Computed values

Q: What does rev-vdW-DF2 give for O3 adsorbed on Ru(0001) precovered with 1.3 dmbd per nm² (1.59 nm² cell, dmbd: 2,3-dimethylbutadiene) (remark: includes a transfer of charge that depends on the cell, and is probably overstated; an adsorbed state may be short-lived; only a state on top of the layer, and a chemisorbed one may have been missed; it may split as it lands)?
A: The O–O bond distance in the adsorbate is 1.32 Å.